First-principles data

At the r2SCAN with HSE06 band edges level, a substitutional W impurity at the C site in orthorhombic silicon carbodiimide nitride (Si2CN4) (space group Aea2, orthorhombic) (remark: spin-orbit coupling matters here, and is left out; less sure for a partly filled d or f shell; the host's gap may be too narrow) shows a charge-state transition level (2+/+) referenced to the VBM of 1.88 eV, a charge-state transition level (2+/+) under the CBM of 3.90 eV, a charge-state transition level (+/0) referenced to the VBM of 2.37 eV, a charge-state transition level (+/0) under the CBM of 3.40 eV, a charge-state transition level (0/−) referenced to the VBM of 3.02 eV and a charge-state transition level (0/−) under the CBM of 2.76 eV.
At the DD-PBE0 on HSE06 geometries level, a defect pair of a substitutional As impurity at the Ge site and a substitutional As impurity at the Ge site in rutile germanium(IV) oxide (space group P42/mnm, tetragonal) (charge +1, spin 1/2, about C2v symmetry, nucleus: Ge with 6 O at 1.85 to 1.92 Å, 2.87 Å from the atom with the most spin) (remark: this charge is never the stable one; the isotropic part lacks core polarization) shows a ⁷³Ge isotropic HF parameter a of -22.3 MHz and a ⁷³Ge dipolar hyperfine constant T (A∥ = a_iso + 2T) of -0.06 MHz.
According to r2SCAN+rVV10, a polar tetragonal (P4mm) PbZr0.5Ti0.5O3(001) slab between the (001) faces of two short-circuited aluminum electrodes (16 cation planes thick, ending in (Zr,Ti)O2 below and PbO above, ordered alloy, fcc Al strained to fit the film, abrupt single-domain model, polarized toward the top interface, planes counted from the interface that the polarization points away from) (remark: not checked against measurements; an electrode reconstructed) has a layer-resolved out-of-plane cation–anion polar shift (cation layer 13) of 0.40 Å, a layer-resolved out-of-plane cation–anion polar shift (cation layer 14) of 0.53 Å, a layer-resolved out-of-plane cation–anion polar shift (cation layer 15) of 0.39 Å and a layer-resolved out-of-plane cation–anion polar shift (cation layer 16) of 0.84 Å.
According to r2SCAN+rVV10//rev-vdW-DF2, SiH3Cl* dissociating to SiH2Cl* + H* on Co/Si-terminated CoSi(100) at 3.2 Me-amd/nm² (1.56 nm² cell, Me-amd: N,N'-dimethylacetamidinate) (remark: the same calculation in rev-vdW-DF2 missed its lab check on clean surfaces' barriers; the layer has a lower arrangement that the search missed; the surface itself rearranges; the layer rearranges into a higher form than its reference, and a lower one may exist; the slab's lower magnetic state isn't used) has an ETS relative to the gas-phase reactant of -0.53 eV.
According to rev-vdW-DF2, the dissociation of SiBrCl2* into SiCl2* and Br* on the Si-terminated HfSi(210) surface (lattice parameters b < c < a) (remark: not checked against measurements) has a reaction energy with each species adsorbed separately of -0.30 eV.
At the HSE06 ΔSCF level, an added Cl atom (bonded to 1 Si at 2.12 Å and 1 In at 2.55 Å with an angle of 107°; 0.4 Å into the amorphous SiO2 from the interface) at an O vacancy with added Cl (charge +1; 0.4 Å into the amorphous SiO2 from the interface) in a stack of amorphous SiO2 on an amorphous InGaZnO4 substrate (structural model 2) (remark: atoms' shifts narrowly missed their lab check; one small model of the interface; includes a wider rearrangement of the stack) shows a Cl 2p3/2 core level to amorphous InGaZnO4 VBM energy separation (calibrated to one measured peak) of 198.40 eV.
According to PBEsol on HSE06 geometries, a defect pair of a substitutional C impurity at the B site and a substitutional C impurity at the N site in cubic boron nitride (BN) (space group F-43m, cubic) (charge +1, spin 1/2, about Cs symmetry, nucleus: N with 4 B at 1.55 to 1.59 Å, 2.52 Å from the atom with the most spin, mean of 2 alike) has a ¹⁴N isotropic hyperfine coupling constant of 2.89 MHz, a ¹⁴N dipolar HFCC A_dip (A∥ = A_iso + 2A_dip) of 2.77 MHz, a CQ(¹⁴N) of 0.27 MHz and an integrated spin magnetization in the atom's Voronoi volume of 0.044 electrons.
At the r²SCAN level, an In atom (neighbours O at 2.07, 2.08, 2.15 and 2.18 Å; nearest metal In at 3.16 Å; 1.89 Å from the defect) with the most spin in its sphere at an O vacancy with one H 4.0 Å away (charge 0; as H on metal; the missing O was bonded to 3 In and 1 Ga; the metals nearest to the vacant site are In at 1.8 Å, In at 1.9 Å, In at 2.5 Å, In at 3.3 Å and In at 3.4 Å) in non-crystalline In–Ga–Zn oxide with [In]:[Ga]:[Zn] = 4:1:1 (remark: not checked against measurements; a learned potential made the glass; it may ionize in a larger cell; this method's Ga and In couplings were 30 to 70% too small in two measured radicals; the isotropic part lacks core polarization; this form is never the stable one in HSE06) shows an a_iso(¹¹⁵In) of 1748 MHz, a ¹¹⁵In HFCC (smallest-magnitude principal component) of 1692 MHz, a ¹¹⁵In HFCC (intermediate-magnitude principal component) of 1697 MHz and a ¹¹⁵In hyperfine interaction along the principal axis of strongest coupling of 1856 MHz.
At the LDA level, perovskite SrTiO3 with 4 Nd for Sr and 4 Al for Ti in 8 formula units (one quasi-random cell, stress-free) (remark: not checked against measurements) shows a ΔEf w.r.t. 0.5 SrTiO3 + 0.5 NdAlO3 (both perovskite) of 76.8 meV per formula unit.
At the r²SCAN level, an unsupported Ø 1.56 nm nanowire with [2-1-10] axial orientation, made of hexagonal tantalum(III) nitride (TaN) (space group P-6m2, hexagonal) (52 atoms/cell, cell formula Ta26N26, 300 K, I ∥ wire axis, site-projected within atomic spheres) (remark: magnetic here, unlike the bulk, perhaps spuriously; another spin state competes) shows a relative contribution of under-coordinated atoms to the ballistic conductance of 70.0 %.
At the harmonic transition-state theory on RPBE//rev-vdW-DF2 level, the loss of one H atom from adsorbed N2H4 to the Ru(0001) surface, leaving NH2NH* and H*, at an oxygen precoverage of 5.9 atoms per nm² (slab cell with a surface area of 1.02 nm²) (remark: any barrier to entering the layer is left out) shows a decadic logarithm of the reactive sticking coefficient at 300 °C in the absence of blocking by the layer of -5.1.
At the DD-RSH-CAM level, Rh on Si's site in ZrSiO4 (space group I41/amd) (remark: the carriers may be the host's own; a charge may not be stable; a further charge may be stable) shows a lower limit of the stable charge states of -5 e.
At the RPBE//rev-vdW-DF2 level, Al(CH3)2Cl adsorbed on Al-terminated γ-TiAl(110) precovered with 8.8 CH3 per nm² (slab cell with a surface area of 1.37 nm²) (remark: the same calculation in rev-vdW-DF2 missed its lab check on clean surfaces; the surface itself rearranges; the layer rearranges into a lower form than its reference; an adsorbed state may be short-lived; the layer has a lower arrangement that the search missed; the search may have missed a lower arrangement of the layer; may include a further rebuilding of the surface; the layer is metastable) shows an energy of adsorption (negative = exothermic) of 1.49 eV.
According to r²SCAN, nitrogen interstitial at the 90-degree Si-core basal-plane Shockley partial in hexagonal carborundum (SiC) (space group P63mc, hexagonal) (4H polytype, Burgers vector 1/3⟨1-100⟩, line along ⟨11-20⟩, glide plane (0001), core structure: glide set, with the single-period reconstruction, one defect per 12.3 Å of line) (remark: this method missed its lab check in Si) has a segregation energy to the dislocation with EF at VBM + 0.51 eV, sign chosen so that positive means attraction of 4.12 eV and a segregation energy to the dislocation with EF at VBM + 2.07 eV, sign chosen so that positive means attraction of 3.79 eV.
According to r²SCAN, the 42 Zn atoms in non-crystalline In–Ga–Zn oxide with [In]:[Ga]:[Zn] = 1:3:6 (non-defective cell, melt-quench realization 8) (remark: such values missed their lab check; a learned potential made the glass) has a mean absolute C_Q(⁶⁷Zn) (all sites) of 23.6 MHz, a mean abs(C_Q) of ⁶⁷Zn (3 sites, Zn–O CN = 3) of 53.7 MHz, a mean abs(C_Q) of ⁶⁷Zn (36 sites, Zn–O CN = 4) of 21.4 MHz and a mean abs(C_Q) of ⁶⁷Zn (3 sites, Zn–O CN = 5) of 20.9 MHz.
At the HSE06 on r2SCAN geometries level, interstitial Ca in amorphous Ta3N5 (charge state +2, averaged over cells) (remark: not checked against measurements; a learned potential made the glass; a lower path may be missing) shows a diffusion barrier for 10 Å of travel starting at the global-minimum site of 4.95 eV.
At the r²SCAN level, Zn diffusion by exchange with a vacancy in hexagonal vanadium(III) nitride (VN) (space group P-6m2, hexagonal) (substitutional on the N site, paired with V_N) (remark: not checked against measurements; an upper bound; a structure wasn't relaxed in its final electronic state; activation energies built on it missed their lab check) shows a migration energy in the (001) plane of 3.00 eV, an upper bound on the 3D migration barrier of 4.18 eV and a highest transition-state energy among the impurity hops, referenced to the ground-state impurity–vacancy complex of 0.27 eV.
At the r²SCAN level, an O atom (neighbours Ga at 1.83 Å (which has 4 O), Ga at 1.95 Å (5 O), In at 2.07 Å (4 O); 2.74 Å from the defect) at an O vacancy (charge +2; the missing O was bonded to 1 In and 2 Ga; nearest metals Ga at 2.2 Å, Ga at 2.4 Å, Ga at 2.8 Å, Ga at 2.8 Å and In at 2.9 Å) in a-InGaO (In:Ga = 1:5) (remark: such values missed their lab check; a learned potential made the glass) shows a ¹⁷O quadrupole coupling C_Q (eQV_zz/h) of 5.94 MHz and an EFG asymmetry parameter η of 0.45.
At the HSE06+D3(BJ)//r2SCAN+rVV10 level, Ni_6/CH3–Si(111) (one CH3 on each top-layer Si atom) (most stable structure located, not reacted with the substrate) (remark: the same calculation in r2SCAN+rVV10 missed its lab check; may include a change of the surface itself; an atom lies within the surface; the lowest form lies wholly beneath the top layer; a much lower form may have been missed; a larger cell may hold a lower, longer shape; the flat form isn't level) shows a per-atom atomization energy of the supported cluster, to free atoms and the bare surface of 3.50 eV.
According to rev-vdW-DF2, CC(O)CCO/Ir(100) has a q_ads (Bader) of -0.71 e, an adsorbate-induced work function change, one adsorbate per 1.19 nm² of 0.65 eV and a highest harmonic vibrational frequency of the adsorbate of 1700 cm⁻¹.
At the BEEF-vdW on rev-vdW-DF2 geometries level, an ordered monolayer of the amine C6H7N (R-NH2 → RNH2*, R = phenyl) on clean Au(111) (2-molecule cell, 3.92 molecules/nm²) (remark: this kind of calculation missed its lab check; such changes were mostly too negative; without the herringbone reconstruction; not every molecule is bonded to the surface) shows a work function change upon coating of -1.24 eV.
According to HSE06, Tc on Ga's site in β-Ga2O3 (space group C2/m) (charge +1, spin 3/2, on the Ga site with 6 O at a mean 2.00 Å, about Cs symmetry, nucleus: Ga with 4 O at 1.82 to 1.89 Å, 3.36 Å from the atom with the most spin) has a ⁶⁹Ga nuclear quadrupole coupling eQV_zz/h of 19.7 MHz, an EFG asymmetry parameter η of 0.09, an integrated spin magnetization in the atom's Voronoi volume of 0.004 electrons, a s contribution to the site's PAW-sphere spin magnetisation of 0.002 electrons, a PAW-sphere p spin population of the atom of 0.003 electrons and a d-orbital spin population in the atom's PAW sphere of 0.001 electrons.
At the PBE0-D3(BJ)//ωB97X-D3(BJ) level, the gas-phase oxidative addition CuCp + CH3OH → CuH(CH3O)Cp (remark: the same calculation in ωB97M-V missed its lab check on activation energies) shows a ΔH‡(298 K) relative to separated reactants on the singlet surface of 71.5 kJ/mol.
At the r²SCAN level, an In atom (bonded to 5 O and 1 H; to 6 O without the defect; 1.93 Å from the defect) at an O vacancy holding two H (charge 0; as two H on metals; the missing O was bonded to 2 In and 2 Zn; nearest metals In at 2.2 Å, In at 2.2 Å, Zn at 2.4 Å, Zn at 3.1 Å and Zn at 3.1 Å) in amorphous In-Ga-Zn oxide (In:Ga:Zn = 2:1:3) (remark: such values missed their lab check, which had only other elements; a learned potential made the glass) shows a ¹¹⁵In quadrupolar coupling constant C_Q of -123 MHz and an EFG asymmetry parameter η of 0.55.
According to r2SCAN ΔSCF, an O atom (of a hydroxyl; neighbours In at 2.17 Å (which has 6 O), In at 2.19 Å (6 O), In at 2.34 Å (5 O); H at 0.992 Å; 0.99 Å from the defect) at interstitial H (charge -1; as a hydroxyl; nearest metals In at 2.5 Å, In at 2.6 Å, Ga at 2.6 Å, In at 2.6 Å and In at 2.8 Å) in non-crystalline In–Ga–Zn oxide with [In]:[Ga]:[Zn] = 3:2:1 (remark: a learned potential made the glass; it may ionize in a larger cell; metals trap two of the electrons, and in HSE06 such forms are almost never as stable as charge +1; without the cell's charged background, about 0.2 eV higher per unit of positive charge) has a XPS chemical shift ΔEb of the O 1s level relative to its mean in the defect-free film of 1.01 eV.
According to harmonic transition-state theory on rev-vdW-DF2, the reaction Si3H8* → SiH3SiH2SiH2* + H* on Si-terminated MnP-type RhSi(011) (axes b < a < c) precovered with 4.4 PF3 per nm² (slab cell with a surface area of 1.58 nm²) (remark: this method missed its lab check on clean surfaces' barriers; the saddle has no imaginary mode on a rigid slab; any barrier to entering the layer is left out) has a decadic logarithm of the reactive sticking coefficient at 300 °C in the absence of blocking by the layer of -3.2.
According to rev-vdW-DF2, the band of the symmetric N-H stretch of weakly hydrogen-bonded NH2 bonded to Si (4 modes per cell) at the reacting site before the step Ru(chd)(CO)3 → Ru(chd)(CO)2* + CO (chd = 1,3-cyclohexadiene) on β-Si3N4(0001) surface terminated with 6.0 NH2 and 6.0 NH per nm² (1.5 nm² per periodic cell) (remark: not checked against measurements) has an IR intensity per cell with the field normal to the surface of 0.2 km/mol.
According to HSE06, La on Al's site next to Zr on Al's site in alpha-Al2O3 (space group R-3c) (charge +2, spin 1/2, about C1 symmetry, nucleus: O with 4 Al at 1.88 to 2.24 Å and 1 O at 2.09 Å, with the most spin) has an isotropic ¹⁷O hyperfine constant A_iso of -58.9 MHz, a ¹⁷O dipolar hyperfine coupling T (A∥ = a_iso + 2T) of -86.3 MHz, a ¹⁷O quadrupolar coupling constant CQ of -8.51 MHz, an EFG asymmetry parameter η of 0.37, an integrated spin magnetization in the atom's Voronoi volume of 0.523 electrons and a s contribution to the site's PAW-sphere spin magnetisation of 0.011 electrons.
According to TASK, near-interfacial O_i defect in an a-HfO2/a-SiO2 stack (amorphous HfO2 layer, 5.3 Å away from interface 1, bonded to 2 oxygen when the charge is +2 and to 3 hafnium when it is -2) (remark: one site in one model; a metastable level in HSE06; the glass itself may hold the carrier; the same calculation in HSE06 missed its lab check) has an Et − Ev (+2/+1), a-HfO2 of 0.24 eV.
At the HSE06 level, V_O near the SiO2/4H-SiC interface, polar (0001) and (000-1) faces (3.1 Å into the amorphous SiO2 from interface 1, the Si face, (0001), of 4H-SiC against SiO2, total charge 0, reaction: Si-Si + NH3 → Si-NH2 + H-Si) (remark: one path at one site in one model; the bonds that change differ from those named; an end point may not be fully relaxed; the reactants have a lower arrangement; the products have a lower arrangement; not checked against measurements) shows an energy difference between final and initial states, E_f − Ei of -0.79 eV.
At the RPBE//rev-vdW-DF2 level, the reaction CH3CHCH3* → CH3CCH3* + H* on Al-terminated NiAl(100) (remark: not checked against measurements) shows a reaction energy with each species adsorbed separately of 0.13 eV.
At the HSE06 level, a defect pair of a substitutional Lu impurity at the Hf site and a substitutional Ti impurity at the Hf site in monoclinic hafnium(IV) oxide (space group P21/c, monoclinic) (charge +2, spin 3/2, about C1 symmetry, nucleus: O with 2 Hf at 2.17 to 2.19 Å, 1 Ti at 2.21 Å and 2 O at 2.47 to 2.48 Å, 2.47 Å from the atom with the most spin) shows a PAW-sphere p spin population of the atom of 0.647 electrons.